crystal  space group  case  method  remark  change in the work of rigid separation from the pure host value, per fluorine atom [eV]  theoretical cohesive strength for rigid-block separation [GPa]  peak traction change Δσ_max/σ_max,0 relative to the pure crystal [%]
tetragonal MoSi₂  I4/mmm, tetragonal  (001) cleavage with F replacing Si atoms at the fracture plane, C11b structure, 2.44 F per nm² or 1 per 4 primitive cells of the plane, charge-neutral cell, cleaved between atomic planes 1.33 Å apart, Si-terminated on both sides  DFT-r2SCAN  not checked against measurements  -2.27  30.4  -14.0